DFT results

Crystal; Symmetry; Theory; E_f [eV/atom]
tetragonal AsLaPRu2; P4/nmm; DFT (r2SCAN); -1.00
perovskite cesium cadmium fluoride; -; DFT (r2SCAN); -2.73
TlTe2; P-3m1; r2SCAN+rVV10; -0.01
orthorhombic CuKSe3Th; Cmcm; DFT-PBE; -1.35
tetragonal Hg2SeTe; P-4m2; r2SCAN+rVV10; -0.18
orthorhombic Bi3Ni2O9Ta; P212121; r2SCAN+U; -1.75
trigonal KNO5Pd; P3; r2SCAN+rVV10; -0.84
RbAgMnF7; P-31c; r2SCAN+U; -2.29
trigonal MgMnSe3V; P3m1; r2SCAN+rVV10; -1.11
rhombohedral Bi3Mg4; R3c; DFT-PBE; -0.17
Os2HfGe; Fm-3m; DFT (r2SCAN); -0.31
trigonal B2Ba3O12Ti3; P31m; DFT (r2SCAN); -3.22